Simulation summary

When a Ga atom (bonded to 4 O; 3.88 Å from the defect) at interstitial H (charge -1; as H on metal; nearest metals In at 1.7 Å, Ga at 2.7 Å, Zn at 3.0 Å, Zn at 3.3 Å and Ga at 3.5 Å) in amorphous InGaZnO4 of low density (5.24 g/cm³) is calculated with LAK on r²SCAN geometries (remark: such values missed their lab check; a learned potential made the glass; usually not the lowest form at this charge), the gallium-71 quadrupolar coupling C_Q is -13.8 MHz.